First-principles data

Zr<sub>2</sub>Ni<sub>2</sub>Si (space group Immm, orthorhombic) | PET-OMat-S (machine-learned potential) | lowest Γ-point phonon frequency excluding acoustic modes (imaginary reported as negative) 141.6 cm^-1
InB<sub>4</sub>N<sub>5</sub> (space group Imm2, orthorhombic) | SevenNet-0 (machine-learned potential) | lowest Γ-point phonon frequency excluding acoustic modes (imaginary reported as negative) 124.4 cm^-1
TiPt<sub>3</sub>S<sub>3</sub>Se<sub>5</sub> (space group Pm, monoclinic), using the ZrPt<sub>3</sub>S<sub>3</sub>Se<sub>5</sub> cell parameters | rVV10 | lowest Γ-point phonon frequency excluding acoustic modes (imaginary reported as negative) -44.12 cm^-1
SrSbAsO<sub>6</sub> (space group P312, trigonal) | optPBE-vdW | lowest Γ-point phonon frequency excluding acoustic modes (imaginary reported as negative) 127.3 cm^-1
Zr<sub>3</sub>V<sub>2</sub>Zn (space group P4/mmm, tetragonal) | BEEF-vdW (remark: not the ground state; doubtful) | lowest Γ-point phonon frequency excluding acoustic modes (imaginary reported as negative) 82.90 cm^-1
BeLi<sub>2</sub>Cl<sub>4</sub> (space group I-42m, tetragonal), using the BeLi<sub>2</sub>Br<sub>4</sub> cell parameters | r²SCAN | lowest Γ-point phonon frequency excluding acoustic modes (imaginary reported as negative) 72.83 cm^-1 | average ε<sub>∞</sub> 2.216 | n<sub>avg</sub> (long-wavelength limit, mean over directions) 1.488 | double refraction (n<sub>e</sub> − n<sub>o</sub>) 0.015
CdSiN<sub>2</sub> (space group R-3m, rhombohedral), using the CdCN<sub>2</sub> cell parameters | r²SCAN | lowest Γ-point phonon frequency excluding acoustic modes (imaginary reported as negative) -46.08 cm^-1
BaSrBeAs<sub>2</sub> (space group Cmc2<sub>1</sub>, orthorhombic) | GGA-PBEsol | lowest Γ-point phonon frequency excluding acoustic modes (imaginary reported as negative) 48.23 cm^-1
TaNbTi (space group Imma, orthorhombic), using the TaNbMn cell parameters | HSE (remark: doubtful: it relaxed to a cell whose proportions differ from the given one's by over 8%) | lowest Γ-point phonon frequency excluding acoustic modes (imaginary reported as negative) -101.9 cm^-1
TiMo<sub>5</sub> (space group Cmmm, orthorhombic) | EAM (force field) | lowest Γ-point phonon frequency excluding acoustic modes (imaginary reported as negative) 159.3 cm^-1
CaAl2TiO6 (space group R-3) | PET-OMat-S (machine-learned potential) | lowest Γ-point phonon frequency excluding acoustic modes (imaginary reported as negative) 125.3 cm^-1 | orientation-averaged phonon thermal conductivity at 300 K 5.573 W/m-K | κ<sub>lat</sub> ⊥ c at 300 K 6.708 W/m-K | κ<sub>L</sub> along the c axis at 300 K 3.303 W/m-K | Tr(κ<sub>L</sub>)/3 at 300 K with zero isotopic mass variance 5.603 W/m-K
TiTaNbMo<sub>3</sub> (space group Cmm2, orthorhombic) | GGA-PBEsol | lowest Γ-point phonon frequency excluding acoustic modes (imaginary reported as negative) 57.20 cm^-1 | dimensionless electron–phonon coupling λ<sub>el</sub>-ph 0.552 | mean free path l<sub>e</sub> of conduction electrons at 300 K 6.448 nm